We ran HSE on LaBr2I in P21/m and found that its theoretical bandgap energy is 3.84 eV.
We ran r²SCAN on La2AgPb in Fm-3m and found that its cell parameter a is 7.848 Å, its crystallographic density D_x is 8.147 g/cm^3, its average nearest-neighbor distance is 3.398 Å and its mean nearest-neighbour (NN) distance of silver for a coordination number of 8 is 3.398 Å.
When the cobalt nickel palladium silicide Co2NiPdSi4 in P1, No. 1 (1/1 superlattice) is calculated with r²SCAN, the atomic volume is 11.5 Å3/atom.
We ran r²SCAN on CsNaZn2AsP in P4mm (1 + 1 superlattice) and found that its hole effective mass m_h* harmonically averaged over directions is 0.439 m₀.
We ran GGA-PBEsol on intermetallic TaFe4Zn in F-43m, No. 216 and found that its net magnetic moment μ is 0.93 μ_B/atom.
When the strontium palladium gallium silicide SrPd2GaSi in P4/nmm, No. 129 is calculated with MS-B86bl, the electronic density of states near the Fermi level (within about 0.4 eV) is 0.549 states/eV per atom.
We ran GGA-PBEsol on C2CdN4Zn in R-3m, No. 166 (2/2 superlattice) and found that its atomic volume is 11.8 Å3/atom.
We ran optB88-vdW on intermetallic CoCu2 in Cmcm, No. 63 (remark: doubtful: it includes the strain energy of another functional's geometry) and found that its heat of formation is 0.18 eV/atom.